Computed values

Ge(100)-(2×1):H with one H per dimer atom, etch step (*Ge)GeF3 + HF(g) + NH3(g) → *GeH + GeF4(g) + NH3(g) (HF breaking the last Ge-Ge back bond, with NH3 as the proton's relay; once the site has reacted with 2 HF), lateral cell size: 1.28 nm² by rev-vdW-DF2//r2SCAN+rVV10 (remark: not checked against measurements; may include the relief of strain in an etched pit) → reaction energy (from the separated reactants to the separated products) 0.58 eV, reaction energy (from the separated reactants to the adsorbed products, before desorption) 0.06 eV, desorption energy of both gaseous products 0.52 eV
Co adatom on Al(110) by transition-state theory on r2SCAN+rVV10 (remark: this method missed its lab check on barriers; the adatom is metastable, as it's lower once it enters or rearranges the surface) → rate per path of hopping in the easiest direction (25 °C) 7.2 s⁻¹, rate per path of hopping in the easiest direction (100 °C) 1800 s⁻¹, rate per path of hopping in the easiest direction (250 °C) 980000 s⁻¹, rate per path of hopping in the easiest direction (400 °C) 3.2e+07 s⁻¹
luzonite-type AlAs₄Ga₃, Na incorporated on the Ga sublattice (Na_Ga), ordered alloy by DD-RSH-CAM → transition level above valence band (0/-1) 0.40 eV, transition level below conduction band (0/-1) 1.49 eV, transition level above valence band (-1/-2) 0.72 eV, transition level below conduction band (-1/-2) 1.17 eV
an extra Co atom in amorphous GeSe, mean over cells' lowest sites by DFT-r2SCAN (remark: not checked against measurements; a learned potential made the glass; an electronic state is unsure; charge or spin leaves the guest in some cells) → transition level above valence band (+1/0) 0.30 eV